First-principles data

Crystal & Space group & Case & Method & Remark & Result \\
\hline
Ag1 Ba1 Bi1 & P63/mmc & -3% equibiaxial strain in (11-20) & MACE-MPA-0 (machine-learned potential) & - & E_strain 11.60 meV/atom; average in-plane stress (tensile positive) -1.959 GPa \\
N1 O2 Y1 Zr1 & I212121 & - & DD-PBE0 & - & theoretical energy gap 3.48 eV \\
Ni5 Ta3 & Cmmm & - & DFT (PBEsol) & - & mass per unit volume 13.37 g/cc; avg. NN distance rNN 2.570 Å; unit-cell parameter a 7.458 Å; unit-cell parameter b 7.706 Å; c 3.616 Å; mean distance between the nickel site and the 12 closest atoms 2.633 Å \\
Ca2 Cr2 Cu2 S5 Te1 & Pm & - & PBEsol+SOC & - & largest local magnetic moment (spin contribution) 2.950 μB; largest orbital moment magnitude on any atom 0.017 μB \\
Cu2GaMnSe4 & Aem2 & - & r2SCAN meta-GGA & not the ground state & total magnetic moment per atom 0.52 Bohr magnetons per atom \\
B1 Ga1 P2 & P-4m2 & - & PBEsol+D3(BJ) & - & VRH shear modulus G 81.16 GPa; aggregate Young's modulus Y (VRH) 199.8 GPa; elastic stiffness constant C11 239.1 GPa; elastic stiffness constant C12 39.28 GPa; elastic stiffness constant C13 80.76 GPa; elastic stiffness constant C33 238.7 GPa \\
K3NbO8 & I-42m & - & GW (G0W0 from PBEsol) & - & theoretical lowest direct band-gap energy E_dir 5.822 eV \\
Co1 Ga4 Mn3 & P4/mmm & +2% biaxial strain in (110), no Poisson relaxation & PBEsol+DMFT & - & maximum long-time d-shell magnetic moment in the paramagnetic phase 2.809 μB; largest instantaneous d-shell magnetic moment 3.148 μB \\
Ca3SrTa2O9 & P-3m1 & - & TPSS & - & electron effective mass 0.64 m₀ \\
C2 Ga1 Nb4 P1 & P-6m2 & 4.5 GPa & r2SCAN meta-GGA & - & (V − V0)/V0 -2.120 % \\
Al2 Co1 & Fm-3m & - & DFT-LDA & - & average DOS within approximately ±0.2 eV of the Fermi level 0.608 states/eV per atom; average band velocity magnitude at EF 5.828 10⁵ m/s; VRH shear modulus G 55.35 GPa; aggregate Young's modulus Y (VRH) 145.8 GPa; elastic stiffness constant C11 216.3 GPa; elastic stiffness constant C12 90.55 GPa \\
CrB-type ScSi & Cmcm & - & SCAN & - & average DOS within approximately ±0.2 eV of the Fermi level 0.485 states/eV per atom; average band velocity magnitude at EF 4.620 10⁵ m/s \\
TiAg2Al & Fm-3m & - & SOGGA & - & lowest optical phonon frequency at Γ (imaginary shown as negative) 116.9 cm-1 \\
C12O12Ru4S4 & I-43m & at 3 GPa & optB88-vdW & - & electron effective mass 2.65 m₀ \\
MoRh & P4/mmm & - & HSE06 hybrid DFT & - & average DOS within approximately ±0.2 eV of the Fermi level 0.402 states/eV per atom; average band velocity magnitude at EF 8.978 10⁵ m/s \\
Ga3 Ir2 Mg2 & C2/m & +2.4% equibiaxial strain in (001) & DFT (PBEsol) & - & volume 17.1 A^3/atom \\